With DD-PBE0 on HSE06 geometries, we obtain for C substituting for O in monoclinic zirconium(IV) oxide (charge +2, spin 1, on the O site with 3 Zr at a mean 2.09 Å, about C1 symmetry, nucleus: Zr with 6 O at 2.09 to 2.26 Å and 1 C at 2.37 Å, 2.37 Å from the atom with the most spin) (remark: this charge is never the stable one; the ground state is unsure; the isotropic part lacks core polarization) a b(⁹¹Zr) (axial hf coupling, A∥ = a + 2b) of -6.45 MHz.